Calculations on TiSi$_{2}$C$_{3}$ (P3m1) with PET-MAD-S 1.6 (machine-learned potential) yield an elastic modulus C$_{44}$ of 79.72 GPa, a ν$_{VRH}$ of 0.246, a polycrystalline longitudinal elastic wave velocity v$_{l}$ of 10.01 km s⁻¹, a transverse acoustic velocity v$_{T}$ in polycrystalline form of 5.809 km s⁻¹ and an elastic Debye temperature θ$_{D}$ of 856.6 K.
Calculations on PbTiO$_{3}$ (lead titanium oxide) (R3m) with rev-vdW-DF2 yield a formation enthalpy of -2.54 eV/atom. In the lab, PbTiO3 (tetragonal, P4mm) shows a formation enthalpy of -1145.2 kJ/mol, or -2.3738 eV/atom (298 K).
With rev-vdW-DF2, we obtain for SnGeO2 (P4/nmm) (+3% biaxial strain in the (001) plane) a softest optical mode frequency at q = 0 (negative if unstable) of -123.6 cm⁻¹.
With PBE, we obtain for Ti2Al3C4 (P63/mmc) (+1% biaxial strain in the (11-20) plane) a cell length a of 3.275 Å, a c-axis length of 21.55 Å, a density of 3.758 g/cm^3, an average nearest-neighbour interatomic distance of 2.051 Å, a d$_{min}$(Al–first shell) of 1.883 Å and a first-shell Al bond distance (max.) of 2.070 Å.
With r2SCAN, we obtain for IrPS (Pmn2$_{1}$) a CBM effective mass of 0.45 m0.
Calculations on NiCu$_{4}$Zn$_{5}$ intermetallic (P4/mmm) (+1.6% biaxial strain in the (001) plane) with PBE yield a cell length a of 2.767 Å, a c-axis length of 16.91 Å, a density of 8.210 g/cm^3, an average nearest-neighbour interatomic distance of 2.576 Å, a d$_{min}$(Zn–first shell) of 2.518 Å and a first-shell Zn bond distance (max.) of 2.767 Å.
Calculations on CaSi$_{6}$N$_{8}$ (Imm2) with PBE yield a calculated E$_{g}$^dir of 3.576 eV.
With PET-OMat-S (machine-learned potential), we obtain for MnFe$_{2}$PtPd$_{8}$ intermetallic (Pmm2) a G$_{H}$ of 63.73 GPa and an isotropic Young's modulus in the Voigt–Reuss–Hill (VRH) scheme of 167.7 GPa.
With PW91, we obtain for Cd2SSe (P4/mmm) an atomic volume of 22.4 A^3/atom.
Calculations on zinc-blende ZnS with PBE yield a calculated band gap E$_{g}$ of 2.25 eV. As measured, ZnS (F-43m) has a band gap of 3.68 eV (cubic, 298 K).
Calculations on cubic CaMnO$_{3}$ (at 7.5 GPa) with PET-OMat-S (machine-learned potential) yield an atomic volume of 10.4 A^3/atom.
With PBE, we obtain for BiIn$_{2}$GaO$_{6}$ (bismuth indium gallium oxide) (R3) an orientationally averaged effective hole mass (harmonic average) of 2.149 m0, a G$_{H}$ of 50.41 GPa, an isotropic Young's modulus in the Voigt–Reuss–Hill (VRH) scheme of 134.1 GPa, an elastic modulus C$_{11}$ of 234.0 GPa and an elastic modulus C$_{12}$ of 127.4 GPa.
With PBE, we obtain for ordered Sn$_{0.75}$Si$_{0.25}$C (P$\bar{4}$3m) a B$_{0}$ of 143 GPa.
Calculations on hcp Re (P63/mmc) with rSCAN yield a density of states within about 0.2 eV of the Fermi energy of 0.809 states/eV per atom and a Fermi velocity averaged over the Fermi surface of 5.690 10⁵ m/s.
Calculations on ordered Hf$_{0.2}$Zr$_{0.8}$O$_{2}$ (I4/m) with PBE yield an elastic modulus C$_{33}$ of 526.0 GPa and an elastic modulus C$_{44}$ of 62.05 GPa.
With MACE-MPA-0 (machine-learned potential), we obtain for monoclinic RhBi$_{2}$ a formation enthalpy of -0.22 eV/atom.
With PBEsol, we obtain for GdScFe4 (F-43m) (at 12 GPa) (remark: not the ground state) an atomic volume of 13.2 A^3/atom.
With PET-OMat-S (machine-learned potential), we obtain for HfGeSi2O8 (P3m1) an atomic volume of 21.2 A^3/atom.
With PBEsol, we obtain for IrCu intermetallic (R$\bar{3}$m) (started as CuPt type) an atomic volume of 13.0 A^3/atom.
With WC, we obtain for Pt4SSeTe6 (Pm) a density of states within about 0.4 eV of the Fermi energy of 0.390 states/eV per atom.
With PBE, we obtain for PbCd$_{5}$Se$_{6}$ (lead cadmium selenide) (P3m1) (+2.4% biaxial strain in the (0001) plane) a strain component in the direction normal to (0001) of -2.117 %.
With PBE, we obtain for K6ZnS4 (P63mc) a calculated band gap E$_{g}$ of 1.95 eV.
With PBEsol, we obtain for Zn$_{2}$PF (R$\bar{3}$m) a density of 5.133 g/cm^3, an average nearest-neighbour interatomic distance of 2.433 Å, a cell length a of 3.650 Å, a c-axis length of 15.20 Å and an average distance from the Zn site to its 6 nearest neighbors of 2.461 Å.
Calculations on YTaO$_{4}$ (yttrium tantalum oxide) (P$\bar{4}$m2) with WC yield an orientationally averaged effective hole mass (harmonic average) of 1.285 m0.